crystal & system & theory & remark & result \\
\hline
α-cristobalite SiO₂(101) with 4.9 Q3 silanols (single Si-OH) per nm² & reaction O-Cu(hfac)* + N2H4 → O-Cu(NHNH2)* + Hhfac (co-reactant's ligand exchange; following O-H* + Cu(hfac)2 → O-Cu(hfac)* + Hhfac; the grafted Cu is bonded to one O of the surface), surface supercell of 1.63 nm² & HSE06-D3(BJ)//r2SCAN+rVV10 & r2SCAN+rVV10 missed its lab check on barriers & activation energy from the adsorbed state 1.87 eV; ΔE_TS with reactants at infinite separation as reference 0.32 eV; E_b,rev referenced to the adsorbed products 0.06 eV; max(E_j − E_i) over all states i and later states j of the reaction path, including the desorbed state 1.92 eV \\
Ge(111), with one H on each top Ge atom & etch step (*Ge)GeCl3 + Cl(g) → *Ge• + GeCl4(g) (Cl• breaking the last Ge-Ge back bond; once the site has reacted with 2 HCl), 1.25 nm² cell & HSE06-D3(BJ)//r2SCAN+rVV10 & this method missed its lab check on barriers; a barrierless path may exist; its electronic state is in doubt; semilocal DFT tends to lower or remove radicals' barriers & activation energy from the adsorbed state 0.46 eV; reverse barrier height referenced to the adsorbed products 2.35 eV; largest cumulative energy rise from any state to a later one on the reaction and desorption pathway 0.53 eV \\